Computed values

- rutile SnO2 in P42/mnm, Mg on Sn's site, in its lowest form at each charge: DD-r²SCAN (remark: not checked against measurements) V_rel (q = 0) 2.4 Å^3
- reaction CH3C* → CH3* + C* on IrSi(011): non-spin-polarized r²SCAN+rVV10//rev-vdW-DF2 in VASP (remark: the same calculation in rev-vdW-DF2 missed its lab check; these minima needn't be the lowest) Ea (forward, from the last local minimum before the TS) 1.689 eV, reverse activation energy relative to the adjacent product-side local minimum 1.160 eV
- hexafluorobutadiene adsorbed on fluorinated monoclinic HfO2(-111), with 18.3 F per nm², intact molecule, surface coverage 0.76 nm^-2: r²SCAN+rVV10 (remark: not checked against measurements; the surface is metastable, as it has a lower form) adsorption energy E_ads (negative = exothermic) -0.65 eV
- amorphous 10:1:1 indium-gallium-zinc oxide, O atom (neighbours In at 2.10 Å (which has 5 O), In at 2.15 Å (6 O), In at 2.19 Å (5 O), In at 2.32 Å (6 O)), pristine structure from quench run 2, 1 eV line broadening, absolute energy scale set by the measured peak of ZnO: r²SCAN with half a core hole (remark: not checked against measurements; a learned potential made the glass) X-ray absorption cross-section σ at O K-edge peak 1 of 2 1.33 Mb, O K-edge absorption cross section at the 2nd of 2 peaks 0.77 Mb
- TiN in Fm-3m, under (111)[-1-12] shear, all other stress components relaxed: RPBE (remark: not checked against measurements; in r2SCAN an instability sets in before the peak) shear strain (engineering) at peak stress 24.5 %
- an isolated pair of neutral He and Si atoms, lowest electronic state found, head-on collision, by centre-of-mass energy: scalar-relativistic ωB97M-V (remark: not checked against measurements) r_min(E = 1000 eV) 0.1648 angstrom, r_min(E = 3000 eV) 0.0822 angstrom
- the gas-phase dissociation Zn(SMe)2 → Zn(SMe) + SMe: ωB97M-V//ωB97X-D3(BJ) (remark: not checked against measurements) bond dissociation energy D_0 3.29 eV
- 4H-SiC in P6_3mc, Cu_{Si}, 4H polytype, charge +1, spin 1, on the hexagonal site of Si, about C1 symmetry, nucleus: Si with 4 C at 1.87 to 1.89 Å, 1.87 Å from the atom with the most spin: DD-PBE0 on HSE06 geometries (remark: the isotropic part lacks core polarization) Si-29 contact hyperfine constant 7.87 MHz, silicon-29 dipolar hyperfine coupling constant (A∥ − A_iso)/2 -0.39 MHz
- bare Al(111), C atom (bonded to O, and to Al of the surface) of intact adsorbed CO, coverage 0.91 per nm²: r²SCAN ΔSCF on r²SCAN+rVV10 geometries (remark: its lab check passed, but had no case like this) carbon 1s electron binding energy below the Fermi level after calibration against a single experimental peak 285.83 eV
- clean ruthenium (0001) surface, RuO4 adsorbed on a full inhibitor layer of (dimethylamino)trimethylsilane (bound by SiMe3(NMe2) → SiC5H14N* + ½ H2; 1.9 per nm²), supercell area of 1.57 nm²: transition-state theory on optB88-vdW//r²SCAN+rVV10 (remark: not checked against measurements; the inhibitors move aside, over an unknown barrier; with estimated vibrations) Arrhenius activation energy Ea,des for desorption of the intact molecule, T = 250 °C 2.35 eV, log10 k_des (k_des in s⁻¹) for desorption of the intact molecule at 150 °C -10.3, log10 k_des (k_des in s⁻¹) for desorption of the intact molecule at 250 °C -4.9, log10 k_des (k_des in s⁻¹) for desorption of the intact molecule at 350 °C -1.3
- HfOF2 in the amorphous phase, reaction Hf* + 4 F* + Hhfac(g) → Hf vacancy + HfF3(hfac)(g) + HF(g) at a top Hf atom (originally bonded to 6 F), cell area 1.39 nm²: HSE06-D3(BJ)//r²SCAN+rVV10 (remark: r2SCAN+rVV10 missed its lab check on which materials etch; one site of one small amorphous model) overall reaction energy per atom removed 2.43 eV
- wurtzite GaN, V_{N}, lowest-energy configuration for each charge state: DD-r²SCAN (remark: not checked against measurements) ΔV_rel (q = +3, EF = EV) 11.9 Å^3, V_rel (q = +3, EF = CBM) 30.0 Å^3, dΔE_f/dε for (001) in-plane biaxial strain (positive in tension), q = +3, εF = 0 at the VBM -342 meV/%, strain derivative of the defect formation energy under uniaxial tension along [100], charge state +3, Fermi level at the VBM -115 meV/%